Simulation summary

crystal & symmetry & theory & result \\
\hline
LaAs$_2$P$_3$ & #11 & DFT-r2SCAN & unsigned quadrupole coupling constant (QCC) of As 212 MHz; position of the highest-frequency peak in the arsenic NQR spectrum 112 MHz \\
Ba2Pt6GeSi & C2/m & DFT-r2SCAN & unsigned quadrupole coupling constant (QCC) of Ge 38.9 MHz; position of the highest-frequency peak in the germanium NQR spectrum 6.46 MHz; electric field gradient V$_{zz}$ at Si -3.29 ×10²¹ V/m²; EFG asymmetry (Si) 0.25 \\
HfZrCSe & #187 & DFT-r2SCAN & unsigned quadrupole coupling constant (QCC) of Zr 5.74 MHz; position of the highest-frequency peak in the zirconium NQR spectrum 1.72 MHz; electric field gradient V$_{zz}$ at C 0.29 ×10²¹ V/m²; EFG asymmetry (C) 0.00 \\
SrHgBe2F8 & C2/m & DFT-r2SCAN & unsigned quadrupole coupling constant (QCC) of Be 0.166 MHz; position of the highest-frequency peak in the beryllium NQR spectrum 0.092 MHz \\
BaP$_6$N$_{12}$H$_4$ & #42 & DFT-r2SCAN & unsigned quadrupole coupling constant (QCC) of H 0.236 MHz; position of the highest-frequency peak in the hydrogen NQR spectrum 0.187 MHz \\
MgGe$_2$Br$_6$ & #12 & r²SCAN+rVV10 & unsigned quadrupole coupling constant (QCC) of Ge 3.21 MHz; position of the highest-frequency peak in the germanium NQR spectrum 0.529 MHz \\
C$_{16}$H$_{12}$FIO$_3$S & #2 & r²SCAN+rVV10 & unsigned quadrupole coupling constant (QCC) of I 1762 MHz; position of the highest-frequency peak in the iodine NQR spectrum 529 MHz; electric field gradient V$_{zz}$ at F 27.2 ×10²¹ V/m²; EFG asymmetry (F) 0.21 \\
Ca$_2$NiPt$_3$Sb$_4$ & #115 & DFT-r2SCAN & unsigned quadrupole coupling constant (QCC) of Ni 2.41 MHz; position of the highest-frequency peak in the nickel NQR spectrum 1.20 MHz \\
CsGaBP2O8(OH) & P21/c & DFT-r2SCAN & unsigned quadrupole coupling constant (QCC) of Ga 9.05 MHz; position of the highest-frequency peak in the gallium NQR spectrum 4.83 MHz; electric field gradient V$_{zz}$ at H 4.39 ×10²¹ V/m²; EFG asymmetry (H) 0.06; unsigned quadrupole coupling constant (QCC) of H 0.303 MHz; position of the highest-frequency peak in the hydrogen NQR spectrum 0.232 MHz \\
La$_6$IO$_{12}$ & #148 & DFT-r2SCAN & unsigned quadrupole coupling constant (QCC) of I 20.1 MHz; position of the highest-frequency peak in the iodine NQR spectrum 6.04 MHz \\
Hg$_3$Cd$_3$Sb$_2$Br$_6$ & #164 & r²SCAN+rVV10 & unsigned quadrupole coupling constant (QCC) of Br 143 MHz; position of the highest-frequency peak in the bromine NQR spectrum 80.3 MHz \\
Gd(SO$_4$)F & #62 & DFT-r2SCAN & unsigned quadrupole coupling constant (QCC) of S 3.11 MHz; position of the highest-frequency peak in the sulfur NQR spectrum 1.68 MHz; electric field gradient V$_{zz}$ at F 5.12 ×10²¹ V/m²; EFG asymmetry (F) 0.71 \\